Q: What does r²SCAN give for IrTa (Pmma, no. 51)?
A: The net magnetization is 0.00 μ_B/atom.

Task: estimate the r²SCAN result for the Zr2ScYN4(001) surface (P4/mmm, no. 123).
Answer: surface energy 1.26 J m-2

Task: estimate the r2SCAN+rVV10 result for Cd2HgSeS2 (I-4m2, no. 119).
Answer: E_form -0.56 eV per atom

Q: What does r²SCAN give for Lu3GeSe2 (Immm)?
A: The r2SCAN electron-phonon resistivity at 300 K in the lowest-resistivity direction is 16.72 μΩ-cm, the ρ_max/ρ_min over crystal directions in r2SCAN is 1.20, the phonon contribution to the resistivity at 77 K (Ziman formula, r2SCAN meta-GGA) is 3.33 μΩ-cm, the temperature coefficient of resistivity (TCR) due to electron-phonon scattering at 300 K, calculated with r2SCAN is 0.353 % per K, the Drude transport lifetime τtr at T = 300 K is 14.1 fs and the r2SCAN plasma frequency is 4.32 eV.

Task: estimate the r2SCAN+rVV10 result for BiMg3Sb5 (I2_12_12_1, no. 24).
Answer: average volume per atom 31.0 Å³ per atom

Task: estimate the Boltzmann equation in PET-MAD, on a structure that the potential relaxed and DFT didn't result for TaAu2CuTe4 (P-42m, no. 111) (temperature: 300).
Answer: ratio of coherences' conductivity κC to total lattice thermal conductivity at 300 K (Boltzmann equation, machine-learned force field) 2.00 %, fraction of the scattering of heat-carrying phonons arising from four-phonon (4ph) processes at 300 K in a Boltzmann transport calculation with a machine learning interatomic potential (MLIP) 21.5 %, κ-weighted median phonon MFP (MLIP, BTE, 300 K) 159.4 nm, lattice thermal conductivity κa at 300 K (Boltzmann transport, ML potential) 2.06 W/m·K, MLIP-BTE κl ∥ b at 300 K 2.06 W/m·K and MLIP-based BTE lattice thermal conductivity along c at 300 K 2.01 W/m·K

Task: estimate the Boltzmann equation in PET-MAD, on a structure that the potential relaxed and DFT didn't result for BeSiAsP (Pmm2, no. 25) (temperature: 300).
Answer: mean LTC at 300 K (phonon Boltzmann equation, machine-learned force field) 120.36 W/m·K, κL along the highest-κL direction (BTE, MLIP, 300 K) 144.91 W/m·K, smallest eigenvalue of κ_lat (ML potential, phonon BTE, T = 300 K) 85.34 W/m·K, κph anisotropy ratio (max/min, 300 K, MLFF + BTE) 1.70, Tr(κL)/3 of the isotope-pure crystal at 300 K from the phonon Boltzmann equation with an ML interatomic potential 121.60 W/m·K and mean frequency-normalised phonon linewidth at 300 K from MLIP-based Boltzmann transport 0.30 %

Q: What does r2SCAN+U give for tribarium tungstate (Ba3WO6) (P-1, no. 2)?
A: The G-modulus is 34 GPa and the Young's modulus is 91 GPa.